First-principles data

## MoWCdO$_6$, two-dimensional (2D) nanosheet
DFT (LDA) results
work function φ: 4.9 eV

## Ni$_2$PtFe [R-3m], -0.5% uniaxial strain parallel to [0001]
DFT-PBEsol results
mean strain normal to the load axis: 0.136 %